Relaxed structures from a DFT study of interstitial C at the Frank partial of interstitial type in C (Fd-3m)

They can include metastable forms and reference structures, such as a clean host or a free molecule. Learned potentials proposed many of the starting structures, and made any amorphous part.

The defect in the dipole's cell (C625, charge +2), relaxed in r2SCAN:
625
Lattice="13.1884 -13.3421 0.0001 13.2961 13.3421 0.0001 0 0 10.0687" pbc="T T T"
C 16.698 -6.627 0.014
C 12.28 -6.463 0.008
C 18.182 -6.258 0.027
C 9.327 -6.073 0.008
C 13.756 -5.963 0.014
C 18.204 -4.698 0.026
C 9.309 -4.507 0.028
C 13.761 -4.424 0.033
C 19.689 -4.348 0.004
C 15.253 -3.96 0.037
C 10.786 -3.918 0.04
C 18.318 1.965 0.028
C 15.313 3.925 0.033
C 12.333 4.426 0.04
C 16.792 4.516 0.019
C 12.345 5.966 0.018
C 16.777 6.084 0.001
C 7.921 6.255 0.035
C 13.822 6.469 0.005
C 9.404 6.629 0.022
C 9.432 8.158 0.001
C 15.265 -2.398 0.054
C 10.776 -2.347 0.069
C 7.778 -1.947 0.081
C 16.752 -1.942 0.054
C 12.281 -1.819 0.069
C 12.292 -0.251 0.095
C 16.714 -0.325 0.08
C 20.43 0.015 0.057
C 13.793 0.256 0.084
C 13.811 1.824 0.066
C 9.315 1.925 0.117
C 10.816 2.391 0.085
C 15.319 2.353 0.054
C 6.37 2.743 0.087
C 10.838 3.957 0.057
C 6.421 4.325 0.062
C 7.897 4.691 0.057
C 9.324 0.307 0.182
C 7.85 -0.161 0.291
C 19.176 -0.564 0.796
C 5.333 -0.903 1.012
C 3.88 -0.723 1.08
C 3.87 0.714 1.103
C 13.008 -12.576 1.181
C 15.85 -10.582 1.212
C 11.592 -10.526 1.215
C 13.013 -10.006 1.22
C 8.642 -8.689 1.241
C 13.016 -8.491 1.242
C 10.095 -8.064 1.247
C 14.476 -8.011 1.249
C 7.134 -6.305 1.25
C 7.114 -4.749 1.249
C 4.122 -3.136 1.196
C 21.958 -3.109 1.234
C 23.46 -2.754 1.222
C 5.55 -2.391 1.186
C 19.053 -2.162 1.188
C 23.614 -1.258 1.199
C 22.301 -0.7 1.188
C 22.324 0.743 1.182
C 20.91 0.964 1.173
C 2.537 1.259 1.154
C 24.927 1.28 1.187
C 20.586 2.424 1.225
C 4.158 3.115 1.226
C 22.001 3.16 1.226
C 18.973 6.318 1.249
C 11.632 8.018 1.25
C 16.016 8.078 1.234
C 13.094 8.5 1.237
C 17.472 8.707 1.223
C 13.102 10.014 1.215
C 14.525 10.536 1.199
C 14.498 12.072 1.165
C 13.118 12.584 1.18
C 17.393 -8.724 1.255
C 18.91 -6.848 1.292
C 10.072 -6.535 1.263
C 14.491 -6.489 1.268
C 15.976 -6.057 1.276
C 11.541 -5.963 1.272
C 20.411 -4.93 1.275
C 15.996 -4.506 1.289
C 11.533 -4.417 1.292
C 17.488 -4.092 1.291
C 8.563 -4.037 1.29
C 13.025 -3.896 1.298
C 17.53 -2.495 1.286
C 8.531 -2.419 1.328
C 13.031 -2.34 1.32
C 10.03 -1.833 1.339
C 14.541 -1.843 1.322
C 14.548 -0.269 1.345
C 11.558 1.849 1.343
C 16.075 1.838 1.318
C 13.067 2.347 1.324
C 17.575 2.416 1.305
C 13.075 3.903 1.302
C 8.617 4.096 1.327
C 17.544 4.053 1.28
C 14.568 4.425 1.288
C 10.106 4.512 1.31
C 18.993 4.762 1.256
C 5.697 4.937 1.298
C 14.563 5.972 1.267
C 10.129 6.063 1.286
C 11.614 6.496 1.272
C 16.034 6.547 1.255
C 7.196 6.855 1.29
C 8.716 8.731 1.259
C 10.056 -0.234 1.401
C 16.058 0.246 1.352
C 11.552 0.275 1.365
C 7.084 2.098 1.416
C 8.581 2.502 1.366
C 7.12 0.436 1.662
C 19.254 -0.047 2.066
C 5.733 -0.068 2.16
C 4.638 1.047 2.349
C 13.68 -12.063 2.442
C 3.359 -2.73 2.442
C 3.254 -1.243 2.372
C 21.544 -1.019 2.44
C 1.866 -0.754 2.412
C 20.556 0.22 2.422
C 1.861 0.757 2.42
C 22.921 1.265 2.45
C 13.716 -10.524 2.473
C 10.879 -10.025 2.483
C 15.159 -10.045 2.478
C 10.843 -8.523 2.501
C 15.194 -8.544 2.502
C 16.677 -8.15 2.515
C 12.29 -7.983 2.506
C 7.869 -6.737 2.511
C 16.703 -6.62 2.531
C 12.285 -6.458 2.525
C 18.187 -6.246 2.546
C 9.329 -6.07 2.526
C 13.762 -5.957 2.531
C 18.211 -4.676 2.548
C 9.31 -4.506 2.545
C 13.771 -4.415 2.549
C 6.379 -4.32 2.495
C 19.686 -4.303 2.54
C 6.322 -2.761 2.481
C 19.751 -2.697 2.524
C 21.26 -2.492 2.487
C 24.285 -0.748 2.454
C 24.29 0.766 2.454
C 4.863 2.52 2.478
C 19.804 2.794 2.516
C 22.77 2.751 2.479
C 15.315 3.926 2.55
C 19.734 4.344 2.511
C 16.794 4.518 2.538
C 21.193 5.071 2.505
C 12.345 5.967 2.534
C 16.778 6.085 2.517
C 13.822 6.469 2.521
C 9.404 6.631 2.54
C 18.239 6.753 2.505
C 13.821 7.995 2.5
C 9.432 8.159 2.519
C 18.216 8.29 2.49
C 15.271 8.538 2.487
C 10.917 8.552 2.506
C 15.244 10.042 2.462
C 10.958 10.05 2.485
C 12.404 10.532 2.473
C 12.457 12.07 2.451
C 10.788 -3.916 2.557
C 15.271 -3.945 2.554
C 15.296 -2.376 2.571
C 10.777 -2.346 2.585
C 7.778 -1.946 2.598
C 16.822 -1.902 2.582
C 12.285 -1.817 2.584
C 12.297 -0.25 2.609
C 16.811 -0.282 2.646
C 13.804 0.257 2.599
C 13.815 1.824 2.582
C 9.315 1.925 2.634
C 18.334 2.044 2.609
C 10.816 2.391 2.601
C 15.325 2.354 2.573
C 6.37 2.744 2.604
C 10.838 3.957 2.573
C 6.421 4.326 2.579
C 12.334 4.426 2.557
C 7.897 4.693 2.574
C 7.921 6.259 2.553
C 9.323 0.307 2.698
C 7.85 -0.161 2.807
C 18.256 0.295 2.906
C 5.333 -0.903 3.53
C 3.88 -0.723 3.598
C 3.87 0.714 3.621
C 13.014 -12.575 3.709
C 15.85 -10.582 3.73
C 11.596 -10.524 3.738
C 13.015 -10.004 3.74
C 4.122 -3.136 3.713
C 23.456 -2.751 3.741
C 5.55 -2.391 3.704
C 23.607 -1.254 3.712
C 22.288 -0.693 3.699
C 22.307 0.75 3.699
C 20.876 0.963 3.662
C 2.536 1.26 3.674
C 24.937 1.281 3.718
C 4.158 3.116 3.743
C 22.004 3.162 3.748
C 17.472 8.708 3.74
C 13.103 10.014 3.734
C 14.526 10.536 3.718
C 14.5 12.072 3.688
C 13.123 12.584 3.705
C 8.644 -8.688 3.76
C 17.394 -8.723 3.772
C 13.017 -8.49 3.76
C 10.096 -8.062 3.765
C 14.477 -8.01 3.766
C 18.91 -6.846 3.808
C 10.073 -6.533 3.781
C 14.492 -6.487 3.785
C 7.134 -6.303 3.768
C 15.978 -6.054 3.793
C 11.542 -5.962 3.789
C 20.409 -4.921 3.796
C 7.114 -4.748 3.767
C 15.999 -4.501 3.807
C 11.534 -4.416 3.808
C 17.491 -4.083 3.814
C 8.563 -4.037 3.807
C 13.027 -3.894 3.813
C 21.954 -3.103 3.751
C 17.53 -2.483 3.838
C 8.531 -2.419 3.845
C 13.033 -2.339 3.833
C 14.545 -1.84 3.836
C 16.069 1.849 3.842
C 13.065 2.348 3.839
C 20.585 2.431 3.753
C 13.074 3.903 3.818
C 8.617 4.096 3.843
C 17.538 4.068 3.809
C 14.567 4.426 3.805
C 10.106 4.512 3.827
C 18.993 4.769 3.776
C 5.697 4.939 3.814
C 14.563 5.973 3.784
C 10.128 6.063 3.803
C 18.973 6.321 3.767
C 11.614 6.496 3.789
C 16.033 6.548 3.772
C 7.195 6.859 3.806
C 11.632 8.018 3.768
C 16.016 8.078 3.751
C 13.095 8.5 3.755
C 8.714 8.736 3.772
C 19.024 -2.068 3.88
C 10.029 -1.833 3.855
C 14.547 -0.268 3.859
C 10.056 -0.234 3.916
C 16.049 0.246 3.882
C 11.55 0.275 3.879
C 11.557 1.849 3.858
C 7.084 2.098 3.932
C 8.581 2.502 3.883
C 17.566 2.463 3.853
C 19.006 -0.388 4.222
C 7.12 0.436 4.179
C 5.734 -0.068 4.677
C 20.4 0.098 4.758
C 3.255 -1.243 4.891
C 21.483 -1.034 4.92
C 1.866 -0.754 4.932
C 1.86 0.756 4.941
C 4.639 1.047 4.866
C 13.679 -12.064 4.966
C 13.715 -10.525 4.993
C 10.873 -10.028 5.003
C 15.158 -10.045 4.996
C 10.84 -8.525 5.019
C 15.192 -8.545 5.02
C 16.675 -8.152 5.032
C 12.288 -7.985 5.024
C 7.867 -6.738 5.029
C 16.7 -6.624 5.048
C 12.282 -6.46 5.042
C 9.328 -6.071 5.043
C 13.758 -5.96 5.048
C 6.379 -4.32 5.013
C 6.322 -2.761 4.998
C 3.359 -2.731 4.96
C 21.246 -2.509 5.002
C 24.268 -0.747 4.972
C 24.269 0.764 4.975
C 22.888 1.26 4.966
C 4.863 2.52 4.995
C 22.762 2.746 5
C 19.791 2.785 5.029
C 19.729 4.339 5.028
C 21.189 5.068 5.023
C 16.775 6.089 5.036
C 13.822 6.469 5.039
C 18.238 6.754 5.024
C 13.821 7.995 5.018
C 9.431 8.159 5.035
C 18.216 8.29 5.008
C 15.271 8.538 5.005
C 10.916 8.552 5.022
C 15.244 10.042 4.98
C 10.954 10.052 5.002
C 12.4 10.533 4.991
C 12.446 12.071 4.97
C 18.183 -6.251 5.062
C 18.206 -4.687 5.066
C 9.309 -4.506 5.062
C 13.765 -4.42 5.065
C 19.682 -4.319 5.066
C 15.26 -3.952 5.071
C 10.786 -3.917 5.073
C 19.735 -2.737 5.074
C 15.277 -2.387 5.09
C 10.776 -2.347 5.1
C 7.778 -1.946 5.115
C 16.777 -1.92 5.106
C 12.28 -1.818 5.098
C 12.29 -0.25 5.121
C 13.787 0.256 5.111
C 13.807 1.826 5.097
C 18.322 1.98 5.117
C 10.815 2.391 5.118
C 15.313 2.359 5.09
C 6.37 2.744 5.12
C 15.309 3.93 5.068
C 10.837 3.957 5.09
C 6.421 4.326 5.095
C 12.333 4.426 5.073
C 16.788 4.528 5.059
C 7.896 4.692 5.09
C 12.344 5.967 5.051
C 7.92 6.258 5.069
C 9.404 6.631 5.055
C 16.761 -0.3 5.175
C 9.323 0.307 5.215
C 9.315 1.925 5.15
C 7.85 -0.161 5.324
C 18.242 0.177 5.316
C 5.334 -0.903 6.047
C 3.881 -0.723 6.116
C 3.871 0.713 6.139
C 20.765 0.911 6.127
C 13 -12.577 6.228
C 15.85 -10.583 6.247
C 4.123 -3.136 6.231
C 5.551 -2.391 6.221
C 23.572 -1.252 6.223
C 22.234 -0.706 6.195
C 22.221 0.73 6.185
C 2.538 1.259 6.191
C 24.913 1.277 6.237
C 14.524 10.536 6.236
C 14.495 12.072 6.205
C 13.113 12.584 6.222
C 11.587 -10.528 6.256
C 13.01 -10.008 6.258
C 8.634 -8.697 6.277
C 17.393 -8.725 6.289
C 13.013 -8.493 6.277
C 10.09 -8.068 6.282
C 14.474 -8.014 6.283
C 18.908 -6.852 6.325
C 10.069 -6.537 6.298
C 14.487 -6.492 6.301
C 7.133 -6.305 6.285
C 15.971 -6.062 6.309
C 11.539 -5.966 6.306
C 20.406 -4.937 6.313
C 7.114 -4.749 6.284
C 15.988 -4.514 6.323
C 11.53 -4.419 6.325
C 17.476 -4.101 6.329
C 8.563 -4.038 6.324
C 13.019 -3.9 6.33
C 21.948 -3.111 6.266
C 23.447 -2.752 6.257
C 17.502 -2.515 6.348
C 13.021 -2.344 6.349
C 14.52 -1.849 6.35
C 17.555 2.445 6.349
C 20.553 2.402 6.259
C 4.158 3.115 6.26
C 21.985 3.147 6.263
C 13.072 3.904 6.335
C 17.532 4.06 6.319
C 14.564 4.428 6.323
C 10.106 4.512 6.343
C 18.989 4.762 6.292
C 5.697 4.936 6.331
C 14.561 5.974 6.302
C 10.128 6.063 6.319
C 18.972 6.318 6.285
C 11.614 6.496 6.306
C 16.032 6.55 6.29
C 7.195 6.851 6.323
C 11.631 8.018 6.285
C 16.015 8.079 6.269
C 13.094 8.5 6.273
C 8.711 8.729 6.288
C 17.472 8.708 6.258
C 13.101 10.014 6.251
C 8.531 -2.419 6.362
C 19.005 -2.112 6.378
C 10.028 -1.833 6.372
C 14.512 -0.271 6.366
C 10.054 -0.234 6.434
C 15.986 0.235 6.378
C 11.546 0.275 6.396
C 11.555 1.85 6.375
C 16.049 1.844 6.352
C 7.084 2.097 6.45
C 13.061 2.348 6.356
C 8.581 2.501 6.4
C 8.617 4.095 6.36
C 18.938 -0.453 6.607
C 7.121 0.436 6.696
C 5.735 -0.068 7.195
C 20.319 0.041 7.264
C 3.254 -1.243 7.407
C 21.443 -1.05 7.438
C 1.865 -0.754 7.447
C 4.64 1.046 7.383
C 13.677 -12.065 7.478
C 13.714 -10.526 7.508
C 10.861 -10.038 7.519
C 15.157 -10.047 7.512
C 10.833 -8.532 7.536
C 15.19 -8.548 7.536
C 16.673 -8.156 7.549
C 12.283 -7.99 7.541
C 7.865 -6.742 7.546
C 6.379 -4.321 7.53
C 6.322 -2.762 7.516
C 3.359 -2.731 7.477
C 21.234 -2.524 7.517
C 24.243 -0.749 7.484
C 1.859 0.756 7.455
C 24.224 0.759 7.488
C 22.814 1.244 7.478
C 4.863 2.52 7.512
C 22.738 2.733 7.514
C 19.772 2.759 7.539
C 19.725 4.328 7.544
C 21.184 5.061 7.539
C 18.238 6.752 7.54
C 13.82 7.995 7.535
C 18.216 8.289 7.525
C 15.27 8.538 7.523
C 10.915 8.552 7.539
C 15.243 10.042 7.497
C 10.951 10.052 7.517
C 12.396 10.533 7.506
C 12.431 12.072 7.483
C 16.696 -6.629 7.565
C 12.278 -6.465 7.559
C 18.18 -6.26 7.579
C 9.326 -6.074 7.56
C 13.753 -5.966 7.565
C 18.198 -4.7 7.581
C 9.308 -4.508 7.579
C 13.757 -4.427 7.583
C 19.678 -4.338 7.576
C 15.246 -3.965 7.587
C 10.784 -3.919 7.591
C 19.718 -2.764 7.572
C 15.253 -2.404 7.602
C 10.774 -2.348 7.619
C 7.778 -1.947 7.632
C 16.734 -1.949 7.603
C 12.276 -1.82 7.617
C 12.285 -0.251 7.641
C 16.67 -0.322 7.629
C 13.777 0.255 7.629
C 13.802 1.825 7.615
C 18.295 1.979 7.599
C 10.815 2.391 7.636
C 15.308 2.356 7.605
C 6.37 2.743 7.638
C 15.308 3.928 7.584
C 10.837 3.957 7.608
C 6.421 4.324 7.612
C 12.332 4.426 7.591
C 16.788 4.523 7.572
C 7.897 4.689 7.607
C 12.344 5.967 7.569
C 16.775 6.087 7.553
C 7.921 6.252 7.586
C 13.821 6.469 7.556
C 9.404 6.628 7.573
C 9.431 8.157 7.551
C 18.113 0.094 7.666
C 9.324 0.307 7.733
C 9.315 1.925 7.668
C 7.85 -0.161 7.842
C 5.334 -0.903 8.564
C 3.881 -0.723 8.632
C 12.999 -12.577 8.733
C 4.122 -3.136 8.747
C 5.551 -2.391 8.738
C 23.56 -1.25 8.739
C 22.209 -0.713 8.724
C 3.871 0.713 8.655
C 22.158 0.713 8.727
C 20.651 0.848 8.731
C 2.537 1.259 8.706
C 24.911 1.276 8.738
C 14.494 12.072 8.718
C 13.112 12.584 8.732
C 15.85 -10.583 8.764
C 11.586 -10.53 8.768
C 13.009 -10.009 8.772
C 8.627 -8.704 8.793
C 17.392 -8.726 8.806
C 13.012 -8.495 8.793
C 10.088 -8.072 8.799
C 14.473 -8.015 8.8
C 18.908 -6.855 8.842
C 10.068 -6.54 8.815
C 14.485 -6.494 8.819
C 7.133 -6.306 8.802
C 15.969 -6.066 8.827
C 11.538 -5.967 8.823
C 20.41 -4.949 8.823
C 7.114 -4.75 8.801
C 15.981 -4.519 8.84
C 11.53 -4.42 8.843
C 17.47 -4.115 8.842
C 8.563 -4.038 8.842
C 13.018 -3.901 8.849
C 21.952 -3.112 8.782
C 23.446 -2.753 8.77
C 17.476 -2.533 8.848
C 18.996 -2.131 8.821
C 18.628 -0.556 8.826
C 20.521 2.371 8.787
C 4.158 3.114 8.777
C 21.977 3.134 8.779
C 17.535 4.056 8.83
C 14.566 4.426 8.84
C 18.989 4.758 8.807
C 5.697 4.934 8.849
C 14.562 5.973 8.819
C 10.128 6.062 8.837
C 18.972 6.317 8.801
C 11.614 6.496 8.823
C 16.033 6.547 8.807
C 7.197 6.844 8.838
C 11.631 8.018 8.801
C 16.016 8.078 8.786
C 13.094 8.5 8.789
C 8.713 8.726 8.805
C 17.472 8.707 8.775
C 13.1 10.014 8.766
C 14.523 10.536 8.751
C 8.531 -2.419 8.88
C 13.021 -2.345 8.869
C 14.52 -1.852 8.87
C 10.029 -1.833 8.89
C 14.512 -0.272 8.887
C 15.983 0.227 8.888
C 11.549 0.275 8.916
C 11.556 1.849 8.894
C 16.051 1.838 8.865
C 13.063 2.347 8.875
C 17.557 2.434 8.852
C 8.581 2.501 8.918
C 13.073 3.903 8.853
C 8.617 4.095 8.878
C 10.106 4.512 8.861
C 10.055 -0.234 8.953
C 7.084 2.097 8.967
C 7.121 0.436 9.214
C 5.734 -0.068 9.712
C 3.254 -1.243 9.922
C 4.639 1.047 9.9
C 13.677 -12.064 9.99
C 13.714 -10.526 10.023
C 10.869 -10.033 10.031
C 15.158 -10.046 10.029
C 6.379 -4.321 10.047
C 6.322 -2.762 10.033
C 19.744 -2.794 10.049
C 3.359 -2.731 9.993
C 21.256 -2.528 10.04
C 21.509 -1.054 10.02
C 1.865 -0.754 9.961
C 24.259 -0.749 9.993
C 18.156 0.091 10.03
C 1.859 0.756 9.969
C 24.253 0.76 9.986
C 22.862 1.253 9.979
C 4.863 2.52 10.03
C 22.753 2.739 10.022
C 18.216 8.289 10.042
C 15.271 8.538 10.039
C 15.243 10.042 10.013
C 10.955 10.052 10.033
C 12.399 10.533 10.021
C 12.441 12.071 9.994
C 10.837 -8.529 10.051
C 15.191 -8.547 10.054
C 16.674 -8.155 10.067
C 12.286 -7.988 10.057
C 7.866 -6.741 10.062
C 19.781 2.767 10.056
C 19.726 4.331 10.06
C 21.187 5.063 10.055
C 18.239 6.751 10.057
C 13.821 7.995 10.052
C 10.916 8.552 10.055
